| crystal | space group | system | functional | result |
|---|---|---|---|---|
| CuMg₂AlTe₄ | I4̄ | wavelength: 355, thickness: 2000, diameter: 80, bias: 5, gap: HSE06, bands: semilocal | a photodiode's simulation (drift-diffusion, with HSE06's gap and AMSET on r2SCAN's bands) | photodiode bandwidth 11.56 GHz; quantum efficiency at 355 nm 100 %; bandwidth-efficiency product 11.56 GHz; saturation current density 696.8 A/cm² |
| Y₂SeI₂ | P3̄m1 | - | r2SCAN+rVV10 | calculated band gap 0.00 eV |
| orthorhombic CaGeO₃ perovskite | - | (012) slab | r2SCAN | ionization potential 6.84 eV |
| BN | P6̄m2 | carriers: holes | PBEsol, with HSE06's band energies | hole mobility from full matrix elements, along the best axis 220 cm²/(V s); hole mobility in the basal plane, where the crystal is tetragonal, trigonal or hexagonal 220 cm²/(V s); hole mobility along c, where the crystal is tetragonal, trigonal or hexagonal 6 cm²/(V s); weighted hole mobility, the mobility times the density-of-states mass to the power 3/2 2100 cm²/(V s); momentum relaxation time of holes 130 fs; size of the Seebeck coefficient with 10¹⁸ holes per cm³, by that model 670 μV/K |